First-principles data

1. Y2C2HCl (space group C2/m): r2SCAN+rVV10 volume per atom 16.3 Å^3/atom
2. tetragonal Be₂LiNaF₆ (space group I4̄2d, no. 122): r2SCAN+rVV10 volume per atom 12.3 Å^3/atom
3. tetragonal Ni₄LuP₂ (space group P4₂/mnm, no. 136): DFT (r2SCAN) volume per atom 12.4 Å^3/atom
4. CsZn2Sb2 (space group I4/mmm): DFT (r2SCAN) volume per atom 30.5 Å^3/atom